{"compound": "Sc2Ga2SnO8", "space_group": "C2/m", "method": "vdW-DF2", "remark": "doubtful: it includes the strain energy of another functional's geometry", "formation energy [eV/atom]": -2.54}
{"compound": "InBi2Te4", "space_group": "R-3m", "system": "R-3m order with 20% unlike pairs", "method": "r²SCAN+D3(BJ)", "volume [Å³/atom]": 33.4}
{"compound": "CrRh₅", "space_group": "P4/mmm", "system": "under uniaxial strain of +2.4% in the [100] direction, other dimensions fixed", "method": "DFT (r2SCAN)", "calculated band gap [eV]": 0.00}
{"compound": "Mo₄MnGaSe₈", "space_group": "F4̄3m", "system": "under biaxial strain of -2% in the (111) plane", "method": "BEEF-vdW", "density of states within about 0.4 eV of the Fermi level [states/eV per atom]": 0.406, "spin polarisation near the Fermi level [%]": -75.74, "largest spin moment on one atom [μB]": 2.722}
{"compound": "V₂CS", "space_group": "P6₃/mmc", "method": "HSE12s", "bulk modulus [GPa]": 220}
{"compound": "SnHgZn₂Te₂Se₂", "space_group": "P1", "method": "GLLB-SC", "calculated band gap [eV]": 1.12}
{"compound": "In₂PbCl₂Br₂", "space_group": "C2/m", "system": "under biaxial strain of +2.4% in the (001) plane", "method": "r²SCAN+rVV10", "electron effective mass [m_e]": 0.53}
{"compound": "RhC6N6H3", "space_group": "P-31m", "system": "-1.2% biaxial strain in the (0001) plane", "method": "PET-OMat-S (machine-learned potential)", "volume [Å³/atom]": 13.8}